We ran r²SCAN+rVV10 on CuZn (110) in contact with YAlO3 (001) (remark: this method failed a lab check: a work of adhesion's change between two substrates) and found that its ideal work of separation is 1.27 J m-2, its effective work of adhesion min(W_sep, 2γ_metal) is 1.27 J m-2 and its Young–Dupré contact angle is 102 deg. When Pm-3m HfRu (111) grown on P6_3/mmc Hf2S (0001) is calculated with r²SCAN+rVV10, the ideal work of separation is 4.80 J m-2, the minimum interfacial distance is 2.49 angstrom and the contact potential difference Φ(film) − Φ(substrate) is -0.339 eV. We ran r²SCAN+rVV10 with HSE06 band edges on F-43m YPtSb (100)/P4/nmm ThOTe (001) and found that its valence band step from the substrate to the film is 1.29 eV and its conduction band step from the substrate to the film is 1.39 eV. When F-43m SiGe(110) on P-3m1 BaMg2P2(0001) is calculated with r²SCAN+rVV10 with HSE06 band edges, the valence band step from the substrate to the film is 1.22 eV and the conduction band step from the substrate to the film is 0.467 eV. We ran r²SCAN+rVV10 with HSE06 band edges on Fm-3m MgO (100)/P4_2/mnm TiO2 (100) and found that its valence band step from the substrate to the film is -0.551 eV and its conduction band step from the substrate to the film is 2.77 eV. When Im-3m Fe(100) on F-43m HfPdSn(100) is calculated with r²SCAN+rVV10 (remark: this method failed a lab check: work of separation), the ideal work of separation is 2.42 J m-2. We ran r²SCAN+rVV10 with HSE06 band edges on Fdd2 Au2O3 (010)/Pnnm OsAs2 (010) and found that its valence band step from the substrate to the film is -0.736 eV and its conduction band step from the substrate to the film is 0.511 eV. When Pm-3m SrTiO3 (110)/Pmc2_1 ScAlN2 (010) [wurtzite (10-10)], coincidence cell 2 is calculated with r²SCAN+rVV10 with HSE06 band edges, the valence band step from the substrate to the film is -2.13 eV and the conduction band step from the substrate to the film is -3.01 eV. When F-43m CdTe (111)B/C2/c VS4 (11-1) is calculated with r²SCAN+rVV10 with HSE06 band edges, the valence band step from the substrate to the film is 0.295 eV and the conduction band step from the substrate to the film is 0.0277 eV. We ran r²SCAN+rVV10 with HSE06 band edges on C2/c ZnSiO3 (100) covered by Fm-3m ZrB12 (111) (remark: this method failed a lab check: a barrier's change between two metals on one substrate) and found that its n-type barrier height is 1.45 eV and its p-type barrier height is 4.10 eV. When Fm-3m K2PtCl6 (110) covered by I4/mmm TiAl3 (001) is calculated with r²SCAN+rVV10 with HSE06 band edges (remark: this method failed a lab check: a barrier's change between two metals on one substrate), the n-type barrier height is 0.312 eV and the p-type barrier height is 2.61 eV. We ran r2SCAN meta-GGA on Pb/CdSe (10-10) and found that its interfacial energy is 0.167 J m-2. We ran r²SCAN+rVV10 on Pnma Ni3B (010) grown on Fm-3m TiC (100) and found that its ideal work of separation is 3.73 J m-2, its minimum interfacial distance is 1.85 angstrom and its contact potential difference Φ(film) − Φ(substrate) is 0.292 eV. When Fd-3m Lu2Sn2O7 (110)/Fm-3m PbS (110) is calculated with r²SCAN+rVV10 with HSE06 band edges, the valence band step from the substrate to the film is -2.60 eV and the conduction band step from the substrate to the film is 1.41 eV. We ran r²SCAN+rVV10 on Pm-3m YPt3(111) on R-3m Bi2Te3(0001) and found that its minimum interfacial distance is 2.53 angstrom and its dipole-induced potential shift at the interface is -0.291 eV. When C2/c Pd5B2(201) on R-3m Ba3As2O8(01-12) is calculated with r²SCAN+rVV10, the minimum interfacial distance is 1.43 angstrom and the dipole-induced potential shift at the interface is 1.97 eV.